Calculated properties

We ran PBE+U on the silver vanadium titanium oxide AgVTiO4 [Cmcm, orthorhombic] and found that its largest spin moment on one atom is 1.820 μB.

We ran DFT (PBEsol) on CoNi3GeSi3 [Pm, monoclinic] and found that its density of states within about 0.2 eV of the Fermi level is 0.292 states/eV per atom.

When the scandium gallium aluminum nitride ScGaAlN3 [I4mm, tetragonal] (on the lattice of ScInAlN3) is calculated with DFT (PBEsol), the theoretical smallest direct gap is 0.898 eV.

When dimanganese phosphide (Mn2P) [P-62m, hexagonal] is calculated with DFT (PBE), the magnetic moment is 1.1 μB per atom.

We ran DFT (PBE) on WP2 [C2/m] (+3% uniaxial strain along [001], other dimensions held) and found that its density of states within about 0.2 eV of the Fermi level is 0.282 states/eV per atom, its energy relative to the unstrained cell is 14.65 meV/atom and its uniaxial stress, positive in tension is 10.21 GPa.

We ran DFT (PBEsol) on Li13Al5 intermetallic [P-3m1, trigonal] and found that its formation energy is -0.1 eV per atom.

We ran DFT (PBEsol) on the lanthanum bismuth scandium oxide LaBiSc2O6 [R32, rhombohedral] (on the lattice of LaBiAl2O6) and found that its mean distance to the nearest neighbour is 1.997 Å and its mean distance from the Sc site to its 6 nearest neighbours is 1.943 Å.

We ran PBE+U on the rubidium palladium iron oxide Rb3PdFeO4 [Cmcm, orthorhombic] and found that its magnetic moment is 0.0 μB per atom.

We ran DFT (PBEsol) on NbMo3 intermetallic [Cmmm, orthorhombic] and found that its volume is 16 Å³ per atom.

We ran HSE06@PBE on the strontium yttrium gallium oxide SrYGaO4 [I4mm, tetragonal] (at 4 GPa) (remark: doubtful: the pseudopotential, basis or grid may have caused an error) and found that its theoretical band gap is 5.5 eV.

Experiment gives HgTe (F-43m) a Poisson's ratio of 0.35 (290 K, Hill average from single-crystal stiffnesses). When cinnabar mercury telluride is calculated with PBE+D3(BJ), the elastic constant C33 is 51.90 GPa, the elastic constant C44 is 19.78 GPa and the Poisson's ratio (Hill average) is 0.281.

When a 2D sheet of indium gallium sulfide In5GaS6 is calculated with HSE06@PBE (remark: doubtful), the electron affinity is 4.1 eV.